compound & symmetry & system & functional & result & lab value \\
\hline
B2 FeCo & Pm-3m & - & BLYP & density of states within about 0.2 eV of the Fermi level 0.741 states/eV per atom; spin polarisation near the Fermi level -63.17 %; largest spin moment on one atom 2.729 μB & ordered moment 3 μB (CuZn type, for Fe, ordered state) \\
Cu (copper) & Fm-3m & - & GGA-PBE & density of states within about 0.2 eV of the Fermi level 0.305 states/eV per atom; mean Fermi velocity 10.89 10⁵ m/s; shear modulus (Hill average) 50.21 GPa; Young's modulus (Hill average) 134.3 GPa; energy relative to the I4/mmm structure -38.94 meV/atom; Poisson's ratio (Hill average) 0.338 & shear modulus 45 GPa (fcc), Young's modulus 117 GPa (hard temper), Poisson's ratio 0.343 (rolled) \\
Bi2 Mg1 Zr1 & R-3m & uniaxially strained by +1% along [0001], zero transverse strain & GGA-PBEsol & density of states within about 0.2 eV of the Fermi level 0.453 states/eV per atom; mean Fermi velocity 4.809 10⁵ m/s; energy relative to the unstrained cell 0.745 meV/atom; uniaxial stress, positive in tension 0.800 GPa & - \\
potarite (PdHg) & P4/mmm & +1.5% (001) biaxial strain & GGA-PBE & density of states within about 0.2 eV of the Fermi level 0.344 states/eV per atom; mean Fermi velocity 8.095 10⁵ m/s; energy relative to the unstrained cell 2.572 meV/atom; mean in-plane stress, positive in tension 1.294 GPa & - \\